Calculated properties

DFT-r2SCAN gives ScN [#225] (under [110] uniaxial tensile stress) (remark: on a k-mesh that may miss the band edges; past the first instability in r2SCAN) a calculated band gap (at 7.5% tensile strain) of 0.10 eV, a calculated band gap (at 10% tensile strain) of 0.02 eV, a calculated band gap (at 12.5% tensile strain) of 0.00 eV, a calculated band gap (at 15% tensile strain) of 0.00 eV, a calculated band gap (at 17.5% tensile strain) of 0.00 eV and a calculated band gap (at 20% tensile strain) of 0.00 eV.
HSE06 on r2SCAN geometries gives BAs [F-43m] (under a constant hydrostatic pressure of 4 GPa, in tension along [111], other stresses relaxed, stress and strain counted from the hydrostatic state) (remark: on a coarse k-mesh that may miss the band edges) a band gap (at r2SCAN's highest stress) of 0.96 eV.